{"formula": "Y4AuZn", "sg": "P4/mmm", "xc": "MACE-MPA-0 (machine-learned potential)", "energy of formation [eV per atom]": -0.39}
{"formula": "PbGe3Te4", "sg": "R3m", "xc": "QSGW", "onset of strong absorption (10 per μm) [eV]": 1.264, "reflectance at 589 nm [%]": 53.30, "refractive index at 589 nm": 5.124, "extinction coefficient at 589 nm": 2.527, "refractive index at 193 nm": 0.846, "extinction coefficient at 193 nm": 1.991}
{"formula": "ZrPt4S7Se3", "sg": "P3m1", "case": "+1.6% isotropic strain within the (0001) plane", "xc": "rev-vdW-DF2", "density of states within about 0.4 eV of the Fermi level [states/eV per atom]": 0.175, "energy relative to the unstrained cell [meV/atom]": 5.859, "mean in-plane stress, positive in tension [GPa]": 3.009}
{"formula": "YSc2S3", "sg": "P-3m1", "xc": "GGA-PBEsol", "elastic constant C33 [GPa]": 147.7, "elastic constant C44 [GPa]": 90.95, "Poisson's ratio (Hill average)": 0.278, "longitudinal speed of sound in a polycrystal [km/s]": 6.585, "transverse speed of sound in a polycrystal [km/s]": 3.649, "elastic Debye temperature [K]": 460.4}
{"formula": "Co4CuAl3", "sg": "R-3m", "case": "with the lattice vectors of Rh4CuAl3", "xc": "GGA-PBEsol", "density of states within about 0.2 eV of the Fermi level [states/eV per atom]": 0.861}
{"formula": "NbIrPb", "sg": "F-43m", "xc": "PET-OMat-S (machine-learned potential)", "shear modulus (Hill average) [GPa]": 55.89, "Young's modulus (Hill average) [GPa]": 150.1, "elastic constant C11 [GPa]": 235.5, "elastic constant C12 [GPa]": 121.0, "elastic constant C44 [GPa]": 55.01, "Poisson's ratio (Hill average)": 0.343}
{"formula": "RhAgNiAl5", "sg": "P3m1", "xc": "r²SCAN", "lattice constant a [Å]": 4.196, "lattice constant c [Å]": 7.910, "density [g/cm³]": 5.566, "mean distance to the nearest neighbour [Å]": 2.489, "shortest distance from Ni to its first shell of neighbours [Å]": 2.514, "longest distance from Ni to its first shell of neighbours [Å]": 3.122}
{"formula": "ScPtCuAl", "sg": "F-43m", "xc": "GGA-PBEsol", "remark": "without LO-TO splitting", "top optical phonon [cm⁻¹]": 285}